Computed values

Within ωB97M-V//ωB97X-D3(BJ), the gas-phase dissociation ZrCpBr2⁺ → ZrCpBr⁺ + Br (remark: not checked against measurements) is found to have a ΔE of dissociation at 0 K of 3.77 eV.

F⁻ formation from gas-phase GeH₂F⁻ by neutral loss of GeH₂ was studied in ωB97M-V//ωB97X-D3(BJ) (remark: not checked against measurements), where its ΔE of dissociation at 0 K equals 2.86 eV.

removal of one neutral chlorine atom from InCl₂(NiPr₂)⁺ in vacuum to leave InCl(NiPr₂)⁺ was studied in ωB97M-V//ωB97X-D3(BJ) (remark: not checked against measurements), where its ΔE of dissociation at 0 K equals 2.91 eV.

Within ωB97M-V//ωB97X-D3(BJ), removal of one neutral chlorine atom from RuClBr⁺ in vacuum to leave RuBr⁺ (remark: not checked against measurements) is found to have a ΔE of dissociation at 0 K of 2.37 eV.

Within ωB97M-V//ωB97X-D3(BJ), the gas-phase dissociation InMe2(OtBu)⁻ → InMe2 + OtBu⁻ (remark: not checked against measurements) is found to have a ΔE of dissociation at 0 K of 2.22 eV.

H⁻ formation from gas-phase ZnH(NiPr₂)⁻ by neutral loss of Zn(NiPr₂) was studied in ωB97M-V//ωB97X-D3(BJ) (remark: not checked against measurements; the ion is at best metastable), where its ΔE of dissociation at 0 K equals 2.40 eV.

removal of one neutral oxygen atom from SOCl₂⁺ in vacuum to leave SCl₂⁺ was studied in ωB97M-V//ωB97X-D3(BJ) (remark: not checked against measurements), where its ΔE of dissociation at 0 K equals 3.02 eV.

Within ωB97M-V//ωB97X-D3(BJ), the gas-phase dissociation Nb(NtBu)H3⁻ → Nb(NtBu)H2⁻ + H (remark: not checked against measurements) is found to have a ΔE of dissociation at 0 K of 3.00 eV.

Within ωB97M-V//ωB97X-D3(BJ), the gas-phase dissociation GaMeF⁺ → GaMe⁺ + F (remark: not checked against measurements) is found to have a ΔE of dissociation at 0 K of 4.52 eV.

the gas-phase dissociation GeMeCl3⁻ → GeCl3 + CH3⁻ was studied in ωB97M-V//ωB97X-D3(BJ) (remark: not checked against measurements), where its ΔE of dissociation at 0 K equals 4.55 eV.

Within ωB97M-V//ωB97X-D3(BJ), removal of one neutral fluorine atom from SiHFCl₂⁺ in vacuum to leave SiHCl₂⁺ (remark: not checked against measurements) is found to have a ΔE of dissociation at 0 K of 2.81 eV.

the gas-phase dissociation W(CO)5(CNMe)⁺ → W(CO)5⁺ + CNMe (CNMe: methyl isocyanide) was studied in ωB97M-V//ωB97X-D3(BJ) (remark: not checked against measurements; far from the other functionals), where its ΔE of dissociation at 0 K equals 2.80 eV.